Simulation summary

amorphous form of InGaZnO₄, Ga atom (neighbours O at 1.88, 1.90, 1.96 and 2.00 Å; H at 1.68 Å; nearest metal In at 2.95 Å; 1.68 Å from the defect) at an O vacancy holding two H (charge +2; as one H on metal and a hydroxyl; the missing O was bonded to 2 In, 1 Ga and 1 Zn; nearest metals Ga at 2.0 Å, In at 2.2 Å, Zn at 2.5 Å, In at 2.5 Å and Zn at 3.2 Å) / LAK on r2SCAN geometries (remark: such values missed their lab check; a learned potential made the glass) / C_Q(⁷¹Ga) -8.8 MHz / EFG tensor asymmetry 0.70
compacted amorphous SiO₂, one H2 molecule, most favorable site in one cell, center to nearest glass atom 2.99 Å before insertion, shortest contact after insertion 2.69 Å for H–O / r2SCAN on r2SCAN+rVV10 geometries (remark: not checked against measurements; the glass is a bond-switching model) / dissolution energy (referenced to the free gas, negative if favorable) -0.05 eV